DFT results

compound	space group	system	functional	remark	result
interstitial O near the a-HfO2/a-InGaZnO4 interface	-	6.9 Å into the amorphous InGaZnO4 from interface 2, bonded to 1 In + 1 O + 1 Zn at charge 0, bonded to 1 Ga + 3 Zn at charge -2	HSE06 hybrid DFT	one site in one model; the glass itself may hold the carrier; includes a wider rearrangement of the stack; the defect moves or rebonds away from this site; not converged with the cell's size; its depth differs with its charge; this method missed its lab check; includes rebonding	mass-weighted atomic displacement on charge capture or emission, ΔQ (0/-2) 26.9 amu^½ Å
As-vacancy defect near the interface of pseudomorphically strained In0.5Ga0.5P on GaAs(001)	-	7.7 Å into the GaAs from interface 1, at a site bonded to 4 Ga	HSE06 hybrid DFT	one site in one model; the defect moves or rebonds away from this site; not converged with the cell's size; this method missed its lab check; includes rebonding	mass-weighted atomic displacement on charge capture or emission, ΔQ (-1/-3) 21.5 amu^½ Å
4H-silicon carbide	P63mc	nearest-neighbor O_C–N_C pair, on the hexagonal site of C and the quasi-cubic site of C, net spin 1 μB at charge 0 and 0 μB at charge -1, in a metastable form at charge 0	HISS	one charge is never the lowest (negative U); it has rearranged away from the named sites	mass-weighted structural difference ΔQ = (Σ m_i ΔR_i²)^½ between charge states 0 and -1 4.44 amu^½ Å; largest single-atom relaxation between charge states 0 and -1 0.89 Å
tetragonal SrTiO3	I4/mcm	Al on Ti's site, net spin 2 μB at charge +1 and 1 μB at charge 0	DD-r2SCAN	one charge is never the lowest (negative U); depends on the cell's size; may include a distortion of the host itself	mass-weighted structural difference ΔQ = (Σ m_i ΔR_i²)^½ between charge states +1 and 0 2.27 amu^½ Å; largest single-atom relaxation between charge states +1 and 0 0.16 Å
rutile titanium dioxide	P42/mnm	Cr_Ti center, net spin 2 μB at charge 0 and 3 μB at charge -1	r2SCAN meta-GGA	depends on the cell's size	mass-weighted structural difference ΔQ = (Σ m_i ΔR_i²)^½ between charge states 0 and -1 2.34 amu^½ Å; largest single-atom relaxation between charge states 0 and -1 0.12 Å
bixbyite In2O3	Ia-3	Zn on In's site, on the In site with 6 O neighbours at a mean 2.19 Å, net spin 2 μB at charge +1 and 1 μB at charge 0	HISS	the same atoms are lower as another defect	mass-weighted structural difference ΔQ = (Σ m_i ΔR_i²)^½ between charge states +1 and 0 3.47 amu^½ Å; largest single-atom relaxation between charge states +1 and 0 0.28 Å
rutile germanium dioxide	P42/mnm	W_Ge center, net spin 0 μB at charge +2 and 1 μB at charge +1	DD-r2SCAN	-	mass-weighted structural difference ΔQ = (Σ m_i ΔR_i²)^½ between charge states +2 and +1 1.24 amu^½ Å; largest single-atom relaxation between charge states +2 and +1 0.08 Å
interstitial B near the interface of HfO2/SiO2 on Si(001) (model 2)	-	0.0 Å into the amorphous SiO2 from interface 3, the second interface of SiO2 with HfO2, bonded to 2 O at charge +3, bonded to 2 Hf + 1 O at charge -1	HSE06 hybrid DFT	one site in one model; a metastable level; includes a wider rearrangement of the stack; not converged with the cell's size; its depth differs with its charge; this method missed its lab check; includes rebonding	mass-weighted atomic displacement on charge capture or emission, ΔQ (+3/+2) 16.2 amu^½ Å
As-vacancy defect near the interface of pseudomorphically strained In0.5Al0.5As on In0.5Ga0.5As(001)	-	8.1 Å into the In0.5Al0.5As from interface 2, at a site bonded to 2 Al + 2 In	HSE06 hybrid DFT	one site in one model; one charge is only metastable; the defect moves or rebonds away from this site; not converged with the cell's size; this method missed its lab check; includes rebonding	mass-weighted atomic displacement on charge capture or emission, ΔQ (-1/-3) 19.0 amu^½ Å
β-gallium oxide	C2/m	nearest-neighbor H_i–Fe_Ga pair, on the Ga site with 6 O neighbours at a mean 2.00 Å, net spin 4 μB at charge +2 and 5 μB at charge +1	DD-r2SCAN	the pair isn't bound at some charges	mass-weighted structural difference ΔQ = (Σ m_i ΔR_i²)^½ between charge states +2 and +1 1.88 amu^½ Å; largest single-atom relaxation between charge states +2 and +1 0.15 Å
beta-silicon nitride	P63/m	nearest-neighbor Va_N–C_Si pair, on the N site with 3 Si neighbours at a mean 1.74 Å, net spin 1 μB at charge -2 and 0 μB at charge -3, in a metastable form at charge -3	r2SCAN meta-GGA	the same atoms are lower as another defect	mass-weighted structural difference ΔQ = (Σ m_i ΔR_i²)^½ between charge states -2 and -3 1.52 amu^½ Å; largest single-atom relaxation between charge states -2 and -3 0.22 Å
low quartz (silica)	-	nearest-neighbor H_i–N_O pair, net spin 1 μB at charge -1 and 0 μB at charge -2, in a metastable form at charge -2	r2SCAN meta-GGA	one charge is never the lowest (negative U); the pair isn't bound at some charges	mass-weighted structural difference ΔQ = (Σ m_i ΔR_i²)^½ between charge states -1 and -2 3.99 amu^½ Å; largest single-atom relaxation between charge states -1 and -2 0.86 Å
interstitial O defect in the near-interface region of an amorphous Al2O3/monolayer MoS2 stack	-	2.1 Å into the amorphous Al2O3 from interface 1, bonded to 1 Al + 1 O at charge +2, bonded to 2 Al + 1 H at charge -2	HSE06+D3(BJ)	one site in one model; a metastable level; includes a wider rearrangement of the stack; not converged with the cell's size; an unsure charge correction; its depth differs with its charge; this method missed its lab check; includes rebonding	mass-weighted atomic displacement on charge capture or emission, ΔQ (+2/+1) 13.8 amu^½ Å
rhombohedral perovskite lanthanum aluminate	-	Sb_Al center, net spin 1 μB at charge +1 and 0 μB at charge 0	DD-r2SCAN	one charge is never the lowest (negative U)	mass-weighted structural difference ΔQ = (Σ m_i ΔR_i²)^½ between charge states +1 and 0 4.75 amu^½ Å; largest single-atom relaxation between charge states +1 and 0 0.47 Å
wurtzite aluminum nitride	P63mc	Al_N center, net spin 1 μB at charge -1 and 0 μB at charge -2	r2SCAN meta-GGA	-	mass-weighted structural difference ΔQ = (Σ m_i ΔR_i²)^½ between charge states -1 and -2 1.45 amu^½ Å; largest single-atom relaxation between charge states -1 and -2 0.14 Å
diamond cubic silicon	Fd-3m	nearest-neighbor N_i–As_Si pair, net spin 1 μB at charge +1 and 0 μB at charge 0	HISS	one charge is never the lowest (negative U)	mass-weighted structural difference ΔQ = (Σ m_i ΔR_i²)^½ between charge states +1 and 0 2.58 amu^½ Å; largest single-atom relaxation between charge states +1 and 0 0.19 Å
α-Al2O3	R-3c	interstitial Ni, net spin 1 μB at charge +3 and 2 μB at charge +2	DD-r2SCAN	-	mass-weighted structural difference ΔQ = (Σ m_i ΔR_i²)^½ between charge states +3 and +2 1.45 amu^½ Å; largest single-atom relaxation between charge states +3 and +2 0.13 Å
zinc blende boron nitride	-	N_B center, net spin 0 μB at charge +2 and 1 μB at charge +1	HISS	-	mass-weighted structural difference ΔQ = (Σ m_i ΔR_i²)^½ between charge states +2 and +1 1.76 amu^½ Å; largest single-atom relaxation between charge states +2 and +1 0.32 Å
ferroelectric orthorhombic hafnium oxide	-	C_O center, on the O site with 4 Hf neighbours at a mean 2.18 Å, net spin 1 μB at charge +5 and 0 μB at charge +4	DD-r2SCAN	it has rearranged away from the named sites; one charge is never the lowest (negative U); an unsure charge correction; a lower structure may be missing	mass-weighted structural difference ΔQ = (Σ m_i ΔR_i²)^½ between charge states +5 and +4 2.54 amu^½ Å; largest single-atom relaxation between charge states +5 and +4 0.21 Å
interstitial Ga near the interface of amorphous Al2O3 on amorphous InGa3Zn2O8	-	6.8 Å into the amorphous InGa3Zn2O8 from interface 1, bonded to 4 O at charge +3, bonded to 1 In + 3 O at charge +1	HSE06 hybrid DFT	one site in one model; one charge is only metastable; the glass itself may hold the carrier; not converged with the cell's size; this method missed its lab check; includes rebonding	mass-weighted atomic displacement on charge capture or emission, ΔQ (+3/+1) 17.5 amu^½ Å
alpha-gallium nitride	-	nearest-neighbor N_i–Fe_Ga pair, net spin 3 μB at charge +1 and 4 μB at charge 0, in a metastable form at charge +1	r2SCAN meta-GGA	may be a broken-symmetry spin state	mass-weighted structural difference ΔQ = (Σ m_i ΔR_i²)^½ between charge states +1 and 0 1.27 amu^½ Å; largest single-atom relaxation between charge states +1 and 0 0.08 Å
ZrSiO4	I41/amd	N on O's site, net spin 1 μB at charge +2 and 0 μB at charge +1, in a metastable form at charge +2	HISS	one charge is never the lowest (negative U); the same atoms are lower as another defect	mass-weighted structural difference ΔQ = (Σ m_i ΔR_i²)^½ between charge states +2 and +1 2.15 amu^½ Å; largest single-atom relaxation between charge states +2 and +1 0.21 Å
cuprite (cuprous oxide)	-	H_i center, net spin 1 μB at charge 0 and 0 μB at charge -1, in a metastable form at charge 0	DD-r2SCAN	-	mass-weighted structural difference ΔQ = (Σ m_i ΔR_i²)^½ between charge states 0 and -1 6.72 amu^½ Å; largest single-atom relaxation between charge states 0 and -1 0.85 Å
cubic boron arsenide	F-43m	Ti_B center, net spin 0 μB at charge +1 and 1 μB at charge 0, in a metastable form at charge 0	HSE06 hybrid DFT	it has rearranged away from the named sites	mass-weighted structural difference ΔQ = (Σ m_i ΔR_i²)^½ between charge states +1 and 0 2.24 amu^½ Å; largest single-atom relaxation between charge states +1 and 0 0.29 Å